First-principles data

Calculations on the reaction Cl* + H* → HCl(g) (recombinative desorption) at neighbouring atoms of two dimers in one row (Si-Cl and Si-H) on otherwise H-covered Si(001)-2×1 at ε∥ = +3.0% (2.51 nm² cell) with transition-state theory on HSE06-D3(BJ)//r²SCAN+rVV10 (remark: r2SCAN+rVV10 missed its lab check on barriers; the products lie above the transition state) yield a lg(k/s⁻¹) at 400 °C of -7.8, a lg(k/s⁻¹) at 600 °C of -2.8, a lg(k/s⁻¹) at 800 °C of 0.3 and a lg(k/s⁻¹) at 1000 °C of 2.5.
With transition-state theory on HSE06-D3(BJ)//r²SCAN+rVV10, we obtain for the reaction Ge2H6(g) → GeH3* + GeH3* (dissociative adsorption) at neighbouring atoms of two dimers in one row (bare Ge and bare Ge) on otherwise H-saturated Si(001)(2×1) (2.36 nm² cell) (remark: r2SCAN+rVV10 missed its lab check on barriers) a log10 of the surface reaction rate constant in s⁻¹, starting from the adsorbed state, at 800 °C of 9.3 and a log10 of the surface reaction rate constant in s⁻¹, starting from the adsorbed state, at 1000 °C of 9.8.
Calculations on the etch step (*O)2SiF2 + H2O(g) + H2O(g) → (*O)SiF2(OH) + *OH + H2O(g) (H2O breaking the Si-O back bond, with a second H2O as the proton's relay; once the site has reacted with 1 HF) on noncrystalline SiO2 surface with 4.1 OH per 100 Å² (at the Si that starts bonded to F at 1.57, F at 1.58, O at 1.60 and O at 1.61 Å, whose 1.61 Å bond breaks, 1.45 nm² cell) with transition-state theory on r²SCAN+rVV10 (remark: this method missed its lab check on barriers; one patch of a glass that a learned potential made; one site of one small amorphous model; the surface is metastable, as it has a lower form) yield a log10 k (k in s⁻¹, reaction from the adsorbed state, 25 °C) of -2.1, a log10 k (k in s⁻¹, reaction from the adsorbed state, 250 °C) of 3.2 and a log10 k (k in s⁻¹, reaction from the adsorbed state, 600 °C) of 6.0.
With transition-state theory on RPBE//r²SCAN+rVV10, we obtain for the reaction PH3(g) → PH2* + H* (dissociative adsorption) at the two atoms of one dimer (bare Si and bare Si) on clean Si0.75Ge0.25(001)-2×1, strained to the lattice of Si (−1.0%) (2.36 nm² cell) (remark: r2SCAN+rVV10 missed its lab check on barriers; one random arrangement of the alloy) a log10 of the surface reaction rate constant in s⁻¹, starting from the adsorbed state, at 800 °C of 9.2 and a log10 of the surface reaction rate constant in s⁻¹, starting from the adsorbed state, at 1000 °C of 9.7.